First-principles data

amorphous InGaZnO4, In atom (with a share of the trapped electrons; neighbours O at 2.17, 2.21, 2.25 and 2.27 Å; nearest metal Ga at 2.74 Å; 1.7 Å from the defect) at an O vacancy (charge 0; the missing O was bonded to 1 In, 1 Ga and 2 Zn; nearest metals In at 1.7 Å, Ga at 1.7 Å, Zn at 2.4 Å, Zn at 2.8 Å and In at 3.6 Å) by LAK on r2SCAN geometries (remark: such values missed their lab check, which had only other elements; a learned potential made the glass) → quadrupole coupling C_Q of ¹¹⁵In 150 MHz, field-gradient asymmetry η 0.59
O-precovered Ru(0001) (0.25 ML, hcp sites, 2×2), surface Ru atom (bonded to H and 9 Ru, and to Si of the adsorbate; 1.1 Å below the adsorbate-free surface's top heavy atom) beside reacted SiH2I2 (split into HISi (on O and Ru), H (on Ru) and I (on Ru)), coverage 0.99 per nm² by r2SCAN ΔSCF on r2SCAN+rVV10 geometries (remark: its lab check passed, but had no case like this; other products may be lower) → core-level Ru 3d5/2 binding energy (from the Fermi level, calibrated to one measured line) 279.72 eV, core-level Ru 3d5/2 binding-energy shift (relative to the substrate's own line) -0.28 eV, initial-state part of the Ru 3d5/2 shift (relative to the substrate's own line) -0.33 eV, final-state (screening) part of the Ru 3d5/2 shift (relative to the substrate's own line) 0.05 eV
α-quartz SiO2(0001) with 9.7 geminal silanols per nm², surface O atom (bonded to H, and to O of the adsorbate; accepting an H bond from O, donating an H bond to O; 0.1 Å above the adsorbate-free surface's top heavy atom) beside reacted atomic O (turned into HO2 (with OH from the slab, on Si)), coverage 0.70 per nm² by r2SCAN+rVV10 (remark: other products may be lower) → bond length O-H 0.99 Å, bond length O-O (to the adsorbate) 1.46 Å, hydrogen-bond length from H to its acceptor (donated to O) 1.75 Å, hydrogen-bond length from H to its acceptor (accepted from O) 1.70 Å
c-Si, Mg substitutional (Mg_{Si}), charge 0, spin 1, about C3v symmetry, nucleus: Si with 4 Si at 2.34 to 2.36 Å, 3.69 Å from the atom with the most spin, mean of 3 alike by DD-PBE0 on HSE06 geometries → net spin on the atom (in its Voronoi cell) 0.026 electrons